First-principles data

Li₄In₂Al₂Se₃S₅ (space group P1) by HSE => calculated bandgap 3.65 eV
Ba₂RuHgN (space group P4/mmm) by r²SCAN => mean atomic volume 25.8 Å³ per atom
Pt₂PbSn (space group Fdd2) by SOGGA => density of states N(E) averaged over approximately E_F ± 0.4 eV 0.412 states/eV per atom
α-CaF₂, +1.5% biaxial strain in the (110) plane by GLLB-SC => m_e* 0.62 m_e